Calculated properties

Crystal, Case, Functional, Remark, Result
vitreous Ta2O5, "one N2 molecule, at one cell's bottleneck, centred 2.17 Å from the nearest atom of the undisturbed glass, closest contact N to O 2.43 Å", transition-state theory on r2SCAN+rVV10, "not checked against measurements; a learned potential made the glass; what the saddle joins is unconfirmed; the top is approximate, as no saddle converged; uncertain by an order of magnitude or more; a real film may be far more permeable", "log₁₀[P/(mol m⁻¹ s⁻¹ Pa⁻¹)] (that cell, dilute gas, 25 °C) -60.1; log₁₀[P/(mol m⁻¹ s⁻¹ Pa⁻¹)] (that cell, dilute gas, 200 °C) -43.6; log₁₀[P/(mol m⁻¹ s⁻¹ Pa⁻¹)] (that cell, dilute gas, 400 °C) -35.2"
the gas-phase reaction SiEtF3 → SiHF3 + C2H4, -, ωB97M(2)//PBE0-D3(BJ), not checked against measurements, one-step activation enthalpy at 298 K 364.3 kJ mol⁻¹
gaseous Ga(C7H11N2)(Me)2 (C7H11N2 has SMILES CN(C)Cc1ccc[n-]1), "from the crystal with space group P21/c, 4 formula units per primitive cell, hypothetical packing copied from the Al analogue", rev-vdW-DF2, -, dipole moment 4.58 D; average length of the Ga–N bonds 2.061 Å; average length of the Ga–C bonds 1.973 Å
F at a subsurface interstitial site of the Al/Co-terminated CoAl(110) surface, "1.5 F atoms/nm², most stable site 2.15 to 4.3 Å deep", rev-vdW-DF2, -, maximum relaxation distance of any host atom 0.46 Å; strain energy in the host matrix 2.01 eV
C1-structure CoSi2(100) with Si termination and one C adatom per simulation cell, 113 Å² surface cell, r2SCAN + Boltzmann transport, this method missed its lab check on pure metals; the bare face reconstructs in this cell; includes a change of the whole surface's reconstruction, "diffusivity of surface scattering, 1 - p (0 if perfectly specular) 0.572; surface-scattering contribution to the resistivity–thickness product per surface, thick-film limit 9.36 μΩ cm nm; diffuse scattering cross section per defect -7.0 Å²; increase in ρt over the clean surface, normalized to 1 defect per nm² -1.15 μΩ cm nm"
bare Mo(110) surface, "reaction Mo(PhEt)2 → C16H19Mo* + H* (by C-H scission; Mo(PhEt)2 = bis(ethylbenzene)molybdenum) at a full inhibitor layer of butanal (bound by butanal → C4H7O* + ½ H2; 5.9 per nm²), less one molecule per cell,, 1.54 nm² cell", rev-vdW-DF2//r2SCAN+rVV10, not checked against measurements, "TS energy relative to separated reactants 1.47 eV; activation barrier from the adsorbed state 2.02 eV; E_TS(inhibited) − E_TS(uninhibited), each at its best site 4.55 eV; ΔE_r for forming the adsorbed products from the non-interacting reactants 0.58 eV"
the gas-phase ion-pair formation e⁻ + InCl3(OMe2) → InCl3⁻ + Me2O⁺ + e⁻, -, B2GP-PLYP-D3(BJ)//ωB97X-D3(BJ), not checked against measurements, thermodynamic energy threshold E_thr at 0 K 8.48 eV
"amorphous WO3 with an OH density of 4.1 nm⁻², as a model of native W oxide", "tricarbonyl(trimethylenemethane)ruthenium adsorbed on a full inhibitor layer of acetic acid (bound by AcOH + OH* → C2H3O2* + H2O; 3.4 per nm²), 1.46 nm² cell, gas at 10 Pa", transition-state theory on optB88-vdW//r2SCAN+rVV10, not checked against measurements; one patch of a glass that a learned potential made; with estimated vibrations, "log10 of the equilibrium fractional coverage by the intact molecule at 250 °C, ignoring reactions -6.2"
Cu(hfac)2 adsorbed on Al-terminated θ-CuAl2(001) precovered with 2.7 C2H5 per nm², "1.83 nm² cell, hfac: hexafluoroacetylacetonate", rev-vdW-DF2, this method missed its lab check on clean surfaces; the surface itself rearranges; it may split as it lands; it binds differently on the clean surface, adsorption energy penalty vs. the clean surface (positive = weaker binding) 0.41 eV
gaseous Ir(CO)4, name: tetracarbonyliridium, ωB97M-V without VV10//ωB97X-D3(BJ), not checked against measurements, mean electronic polarisability at zero frequency 15.4 Å3
Si-Ge bond breaking by HF2⁻(aq) in SiGe modeled as a SiH(GeH3)(OH)-GeH3 cluster, "3 further explicit waters, etchant at 1 mol/L, associative path", r2SCAN-D4/SMD//B3LYP-D4, this method missed its lab check, "G(reactant complex) − G(separated reactants) at 25 °C 13.4 kJ mol⁻¹; activation free energy from the separated reactants to the first transition state (Si–F bond formation) at 25 °C 42.6 kJ mol⁻¹; Gibbs free energy at 25 °C of adduct intermediate Int1 referenced to the infinitely separated reactants 35.1 kJ mol⁻¹; ΔG(isolated reactants → transition state 2) for cleavage of the Si–Ge bond at 25 °C 43.3 kJ mol⁻¹; G_rel of intermediate 2 after bond scission and attachment of a new group to the center (25 °C, reference: separated reactants) 39.7 kJ mol⁻¹; ΔG(TS3, Si–F formation) vs. separated reactants at 25 °C 44.8 kJ mol⁻¹"
abstraction reaction TiBr4 + H → TiBr3 + HBr in the gas phase, -, CCSD(T)//ωB97X-D3(BJ), "the same calculation in ωB97M-V missed its lab check on activation energies; its basis overbinds saddles with such heavy atoms, so the barrier is probably too low", doublet TS enthalpy relative to isolated reactants (T = 298 K) 20.8 kJ mol⁻¹